First-principles data

At the HSE06 on r2SCAN+rVV10 geometries level, a Pca2_1 ZrO2 (011) slab in vacuum (8 cation layers) (polar axis c, in-plane lattice relaxed, with areas as cut, bare, faces named by its polarization as cut) (remark: not checked against measurements; the film left that phase as it relaxed, and what it became depends on the search; the k-mesh can miss a band edge) shows an ionisation energy E_I on the P+ side of 7.56 eV, an ionisation potential at the negatively polarised face of 7.56 eV, an electron affinity E_vac − E_C on the side with positive bound polarization charge of 2.06 eV, an electron affinity χ of the negatively poled surface of 2.06 eV and a computed VBM–CBM gap (counting any surface states) of 5.50 eV. According to one-shot HSE06 on r2SCAN+rVV10 orbitals and geometries, a freestanding (001)-oriented tetragonal HfO2 (P42/nmc) thin film with a thickness of 6 cation layers (indexed on a 3.6 × 3.6 × 5.2 Å cell, with 2 × (O replaced by 2 F) on each face per 25 Å² cell) (remark: this method missed its lab check; it may have no barrier to the lower form; only metastable; the k-mesh can miss a band edge) has an IP (bulk VBM, average of both sides) of 9.43 eV. According to r2SCAN+rVV10, a Pca2_1 Hf0.5Zr0.5O2 (111) slab in vacuum (8 cation layers) (polar axis c, Hf and Zr in alternate planes, with 1 × (F⁻ added on the positive face and O replaced by F on the negative face) per 45 Å² cell) (remark: not checked against measurements; the k-mesh can miss a band edge) has an ionisation energy E_I on the P+ side of 7.41 eV, an ionisation potential at the negatively polarised face of 6.69 eV, an electron affinity E_vac − E_C on the side with positive bound polarization charge of 3.34 eV, an electron affinity χ of the negatively poled surface of 2.63 eV and a computed VBM–CBM gap (counting any surface states) of 4.07 eV.